Calculated properties

* tetragonal Rb2AgCuBr4Cl2 (space group I4/mmm), chlorine-site tellurium (TeCl), 1 out of 8: HSE06 hybrid DFT largest atomic spin magnetic moment 0.382 μ_B
* Ce2NiGa10 (space group I4/mmm), neutral Ga vacancy (site 2 of 4), 26-atom cell: r2SCAN meta-GGA largest atomic spin magnetic moment 0.744 μ_B
* CdCl2-type CoCl2 (space group R-3m): r2SCAN+rVV10 largest atomic spin magnetic moment 2.624 μ_B; vs measured: ordered moment = 3.1 μB (rhombohedral, for Co, neutron diffraction)
* tetragonal Ba2UCuO6(1 0 0) surface (space group I4/m), film thickness 11.4 Å: HSE06 hybrid DFT largest atomic spin magnetic moment 0.743 μ_B
* cubic Rb2MnHgCl6(1 0 0) surface (space group Fm-3m), film thickness 7.2 Å: r2SCAN meta-GGA (remark: not the ground state; doubtful: the run may have ended in a false, metastable or unconverged electronic or spin state) largest atomic spin magnetic moment 3.089 μ_B
* Y2MnSe4 (space group Fd-3m): r2SCAN+rVV10 largest atomic spin magnetic moment 4.478 μ_B
* serrabrancaite (H2MnPO5): PBEsol+U (remark: not the ground state) largest atomic spin magnetic moment 3.837 μ_B
* BaRh2F12 (space group P-1), sheet, 1 layer: DFT-LDA largest atomic spin magnetic moment 1.070 μ_B
* infinite-layer CaCuO2, copper-site ruthenium (RuCu), 1 out of 8: HSE06 hybrid DFT (remark: doubtful: differences from other cells or methods may come from unequal k-meshes, smearings or other settings) largest atomic spin magnetic moment 1.844 μ_B
* tetragonal FeCo3Al2 (space group P4/mmm), cobalt-site nickel (NiCo) (8-fold site), 1 out of 12: HSE06 hybrid DFT largest atomic spin magnetic moment 3.235 μ_B
* MgVO3 (space group Cmcm): TASK largest atomic spin magnetic moment 1.132 μ_B
* Sr3PbCu2O6 (space group C2): HSE12 (remark: doubtful) largest atomic spin magnetic moment 0.641 μ_B
* rhombohedral Ba2LaRuO6 (space group R-3), ruthenium-site zinc (ZnRu), 1 out of 4: r2SCAN+rVV10 (remark: not the ground state) largest atomic spin magnetic moment 1.616 μ_B
* hexagonal MnAl5(10-10) surface (space group P-62m), film thickness 4.0 Å: HSE12s largest atomic spin magnetic moment 4.078 μ_B
* NaMnBi (space group P4/nmm): AM05+U largest atomic spin magnetic moment 4.341 μ_B; vs measured: ordered moment = 4.58 μB (PbFCl type, for Mn, extrapolated to 0 K)
* tetragonal Na3CoO2 (space group P42/mnm): GGA-PBEsol largest atomic spin magnetic moment 1.639 μ_B